Computed values

Compound, Space group, Case, Method, Result
Ge3 Hf1 La2 Rh4, "P-4m2, tetragonal", "Hf_Rh⁰ (site 2 of 3), supercell of 30 atoms", r2SCAN+SOC, density of states within about 0.4 eV of the Fermi level 0.607 states/eV per atom
Co2 Cu1 Ru1, "R3m, rhombohedral", -, MS0, density of states within about 0.4 eV of the Fermi level 0.875 states/eV per atom; spin polarisation near the Fermi level -11.10 %; largest spin moment on one atom 1.789 μB